crystal  symmetry  functional  n∞  clamped-ion dielectric permittivity ε(∞)  refractive index n (λ = 589 nm)  birefringence Δn at long wavelengths  birefringence at a wavelength of 589 nm  νd
rhombohedral Ag1 O8 S2 V1  R-3, no. 148  r2SCAN+U shifted to the HSE06 gap  1.78  3.18  1.81  0.004  0.003  38